## YCoHfN3 in R3m
r²SCANh results
total magnetic moment per atom: 0.0 μB/atom

## CaNiSnN2 in Pm, #6
DFT (r2SCAN) results
remark: the magnetic order is undecided
total magnetic moment per atom: 0.1 μB/atom

## TiRuO4 in I41/a, #88
r²SCAN+U results
total magnetic moment per atom: 0.0 μB/atom

## Li2FeV(P2O7)2 in P1, #1
r²SCAN+U results
remark: the magnetic order is undecided
total magnetic moment per atom: 0.1 μB/atom

## Cr2VTe3 in P63/mcm, #193
r²SCAN+rVV10 results
total magnetic moment per atom: 1.3 μB/atom

## Sr2Y2O5 in P-1, #2
DFT (r2SCAN) results
total magnetic moment per atom: 0.0 μB/atom

## ScNiAg3Bi3 in Pmmn
r²SCAN+rVV10 results
total magnetic moment per atom: 0.0 μB/atom

## ZnInHfN3 in P21, #4
r²SCAN+rVV10 results
total magnetic moment per atom: 0.0 μB/atom